the fcc Cu/CsCl-type RuSi interface with (111)/(110) orientation (listed from the bottom up, matched at 20:9 surface cells, strained by up to 1.1%, each crystal's close-packed rows turned from the last one's by 14°) was studied in r²SCAN + Landauer transport (remark: this method missed its lab check on sharp joins of pure metals; an idealized interface), where its area-normalized resistance equals 3.56 fΩ m², its ⟨R⟩ for electrons impinging from the bottom Cu lead equals 82.7 %, its average electron reflection probability on incidence from the upper RuSi equals 55.0 % and its Landauer conductance per unit cross-sectional area equals 0.1932 ×10¹⁵ S/m².